With HSE06 on r2SCAN geometries, we obtain for an O atom (bonded to 1 In and 2 Ga; 3.17 Å from the defect) at interstitial H (charge -1; as H on metal; nearest metals Ga at 1.6 Å, In at 1.9 Å, Ga at 2.9 Å, Ga at 3.3 Å and In at 3.6 Å) in amorphous InGaO_x (In/Ga = 1/2) (remark: such values missed their lab check; a learned potential made the glass; usually not the lowest form at this charge; the sign means little, as η is near 1) an oxygen-17 quadrupolar coupling C_Q of -3.91 MHz.

Calculations on an O atom (bonded to 1 In and 3 Zn; 3.94 Å from the defect) at interstitial H (charge -1; as H on metal; nearest metals In at 1.8 Å, Zn at 1.9 Å, Zn at 2.1 Å, In at 2.9 Å and In at 2.9 Å) in amorphous In-Zn oxide (In:Zn = 1:2) with HSE06 on r2SCAN geometries (remark: such values missed their lab check; a learned potential made the glass; usually not the lowest form at this charge) yield an oxygen-17 quadrupolar coupling C_Q of 1.86 MHz.

Calculations on an O atom (bonded to 2 In and 2 Ga; 3.38 Å from the defect) at interstitial H (charge +1; as a hydroxyl; nearest metals Ga at 2.4 Å, Ga at 2.5 Å, Ga at 2.9 Å, Ga at 2.9 Å and In at 3.4 Å) in amorphous In-Ga-Zn-O (In:Ga:Zn = 2:3:1) with LAK on r2SCAN geometries (remark: such values missed their lab check; a learned potential made the glass) yield an oxygen-17 quadrupolar coupling C_Q of -3.63 MHz.

Calculations on an O atom (bonded to 2 Ga and 1 Zn; 2.88 Å from the defect) at an O vacancy with one H 2.5 Å away (charge +1; as H on metal; the missing O was bonded to 3 Ga; the metals nearest to the vacant site are Ga at 1.8 Å, Ga at 2.2 Å, Ga at 2.3 Å, Zn at 2.8 Å and Ga at 3.1 Å) in amorphous In-Ga-Zn-O (In:Ga:Zn = 1:4:1) with LAK on r2SCAN geometries (remark: such values missed their lab check; a learned potential made the glass) yield an oxygen-17 quadrupolar coupling C_Q of 5.25 MHz.

Calculations on an O atom (bonded to 3 In; 2.64 Å from the defect) at interstitial H (charge -1; as a hydroxyl; nearest metals In at 2.6 Å, In at 2.7 Å, In at 2.8 Å, In at 3.5 Å and In at 3.6 Å) in In2O3 with an amorphous structure with HSE06 on r2SCAN geometries (remark: such values missed their lab check; a learned potential made the glass; the structure isn't a minimum in HSE06; it may ionize in a larger cell; metals trap two of the electrons, and in HSE06 such forms are almost never as stable as charge +1; includes a lasting rearrangement of the glass) yield an oxygen-17 quadrupolar coupling C_Q of 4.63 MHz.

Calculations on an O atom (bonded to 3 In and 1 Ga; to 2 In and 1 Ga without the defect; 3.33 Å from the defect) at an O vacancy holding one H (charge -1; as H on metal; the missing O was bonded to 2 In and 1 Ga; nearest metals Ga at 1.5 Å, In at 1.8 Å, In at 2.3 Å, Ga at 3.0 Å and Ga at 3.3 Å) in amorphous InGaO_x (In/Ga = 1/1) with DFT-r2SCAN (remark: such values missed their lab check; a learned potential made the glass; it may ionize in a larger cell; metals trap two of the electrons, and in HSE06 such forms are almost never as stable as charge +1) yield an oxygen-17 quadrupolar coupling C_Q of 3.91 MHz and an asymmetry parameter η of the electric field gradient tensor of 0.54.

Calculations on an O atom (bonded to 2 Ga and 2 Zn; 3.45 Å from the defect) at an O vacancy holding two H (charge +2; as one H on metal and a hydroxyl; the missing O was bonded to 2 In and 1 Zn; nearest metals In at 1.8 Å, Zn at 2.5 Å, Zn at 2.7 Å, In at 2.8 Å and Zn at 3.2 Å) in amorphous In-Ga-Zn-O (In:Ga:Zn = 2:1:2) with HSE06 on r2SCAN geometries (remark: such values missed their lab check; a learned potential made the glass; the structure isn't a minimum in HSE06; includes a lasting rearrangement of the glass) yield an oxygen-17 quadrupolar coupling C_Q of -3.44 MHz.

With HSE06 on r2SCAN geometries, we obtain for an O atom (bonded to 2 In and 2 Zn; 2.82 Å from the defect) at an O vacancy (charge 0; the missing O was bonded to 3 In and 1 Zn; nearest metals In at 2.1 Å, Zn at 2.1 Å, In at 2.1 Å, In at 2.4 Å and In at 3.8 Å) in amorphous InZnO_x (In/Zn = 5/1) (remark: such values missed their lab check; a learned potential made the glass; it may ionize in a larger cell) an oxygen-17 quadrupolar coupling C_Q of 3.86 MHz.

With DFT-r2SCAN, we obtain for an O atom (bonded to 3 Ga; 3.19 Å from the defect) at interstitial H (charge +1; as a hydroxyl; nearest metals Ga at 2.5 Å, Ga at 2.5 Å, Ga at 2.6 Å, Ga at 2.8 Å and Ga at 2.8 Å) in Ga2O3 with an amorphous structure (remark: such values missed their lab check; a learned potential made the glass) an oxygen-17 quadrupolar coupling C_Q of 4.22 MHz and an asymmetry parameter η of the electric field gradient tensor of 0.66.

Calculations on an O atom (bonded to 1 Ga and 3 Zn; 2.79 Å from the defect) at interstitial H (charge -1; as H on metal; nearest metals Zn at 1.7 Å, Ga at 1.7 Å, Ga at 2.7 Å, Zn at 2.8 Å and Zn at 3.1 Å) in amorphous GaZnO_x (Ga/Zn = 1/2) with DFT-r2SCAN (remark: such values missed their lab check; a learned potential made the glass; usually not the lowest form at this charge) yield an oxygen-17 quadrupolar coupling C_Q of 1.70 MHz and an asymmetry parameter η of the electric field gradient tensor of 0.71.

With r2SCAN with semicore states, we obtain for an O atom (bonded to 2 In, 1 Ga and 1 Zn at 1.99 to 2.24 Å) in amorphous In-Ga-Zn-O (In:Ga:Zn = 3:2:1) (no defects, quench #4) (remark: such values missed their lab check; a learned potential made the glass) an oxygen-17 quadrupolar coupling C_Q of 2.24 MHz.

Calculations on an O atom (bonded to 2 In and 2 Zn; 2.70 Å from the defect) at an O vacancy holding one H (charge -1; as H on metal; the missing O was bonded to 2 In and 2 Zn; nearest metals In at 1.7 Å, In at 2.1 Å, Zn at 2.3 Å, Zn at 2.3 Å and In at 3.2 Å) in amorphous In-Ga-Zn-O (In:Ga:Zn = 4:2:3) with HSE06 on r2SCAN geometries (remark: such values missed their lab check; a learned potential made the glass; metals trap two of the electrons, and in HSE06 such forms are almost never as stable as charge +1) yield an oxygen-17 quadrupolar coupling C_Q of 2.84 MHz.